Calculated properties

## monoclinic ordered Ga$_{0.75}$Al$_{0.25}$As$_{0.5}$Sb$_{0.5}$ (C2), Al$_\text{Sb}^{×}$, supercell size: 48 atoms, reference: pure elements
r2SCAN+D3(BJ) results
remark: doubtful: it includes the strain energy of another functional's geometry
defect formation energy: 2.21 eV

## WSnS3Se (Imm2)
mBEEF results
calculated band gap: 0.00 eV